Within r2SCAN+rVV10, the band of the Si-O stretch of OH bonded to Si (mixed with the bend of OH bonded to Si; motion of the slab's own bonds; the lower in wavenumber of 2 such; 2 modes per cell) at the reacting site before the step B-O-H* + Hf(NMe2)4 → B-O-Hf(NMe2)3* + HNMe2 (earlier: BCl3 binds at O-H and loses Cl as HCl, then H2O replaces the grafted group's Cl with OH, releasing HCl (twice)) on α-cristobalite SiO2(101) with 4.9 single silanols per nm² (1.6 nm² cell) is found to have a mean length of the bonds involved in the stretch of 1.621 Å, a longitudinal Cartesian force constant between the bonded atoms of 27.9 eV/Å² and a portion of the band attributable to the stated motion of 45 %.